r2SCAN on HSE06 geometries gives a silver dopant on a gallium site in gallium nitride (charge +1, spin 3/2, about C3v symmetry, nucleus: Ga with 4 N at 1.94 to 1.95 Å, 3.23 Å from the atom with the most spin, mean of 3 alike) (remark: the isotropic part lacks core polarization; in a test radical the isotropic part was over 25% off the all-electron value) a ⁶⁹Ga isotropic hyperfine coupling of -23.5 MHz and a Ga-69 dipolar hyperfine constant A_dip (A∥ = A_iso + 2A_dip) of 0.67 MHz.